DFT results

With ωB97X-D3(BJ), we obtain for the gas-phase reaction HF + Si(NH2)(OSiH3)3 → NH3 + SiF(OSiH3)3 (second reactant: a molecular model of an amino group on oxide; surface modeled: silicon oxynitride) a reaction entropy at 298 K and 1 bar of -6.2 J/(mol K) and a zero-point contribution to the reaction enthalpy of 5.2 kJ/mol.
Calculations on a surface Ru atom (bonded to 9 Ru, and to Xe of the adsorbate; 1.2 Å below the adsorbate-free surface's top heavy atom) beside reacted XeF2 (split into Xe (on Ru) and 2 × F (on Ru)) on Ru(0001) slab with an ordered (2×2) overlayer of O adatoms in threefold hcp positions (¼ monolayer) (coverage 0.99 per nm²) with PBEsol ΔSCF on r2SCAN+rVV10 geometries (remark: its lab check passed, but had no case like this; other products may be lower) yield a core-level Ru 3d5/2 binding energy (from the Fermi level, calibrated to one measured line) of 279.62 eV and a core-level Ru 3d5/2 binding-energy shift (relative to the substrate's own line) of -0.37 eV.
With rev-vdW-DF2, we obtain for the band of the antisymmetric C-H stretch of CH3 bonded to N (the 3rd highest in wavenumber of 3 such; 4 modes per cell) at the reacting site after the step O-H* + Hf(NEtMe)4 → O-Hf(NEtMe)3* + HNEtMe on 2×1-reconstructed (100) face of germanium with each row consisting of identically oriented OH–Ge–Ge–H dimers (1.3 nm² cell) (remark: the product may have lower forms) a harmonic wavenumber (intensity-weighted mean) of 2908 cm-1.
Calculations on an O atom (in a molecule with no bond to the surface; bonded to H and C; accepting an H bond from O, donating an H bond to O) of intact adsorbed iPrOH on dimerized Si(100) (2×1) fully covered by OH/H pairs, one per dimer, with the OH groups in line along one side of the row (coverage 0.85 per nm²) with r2SCAN ΔSCF on r2SCAN+rVV10 geometries (remark: not checked against measurements) yield a core-level O 1s binding-energy shift (relative to O bonded to H and C in gaseous iPrOH) of -1.50 eV, an initial-state part of the O 1s shift (relative to O bonded to H and C in gaseous iPrOH) of 0.26 eV and a final-state (screening) part of the O 1s shift (relative to O bonded to H and C in gaseous iPrOH) of -1.76 eV.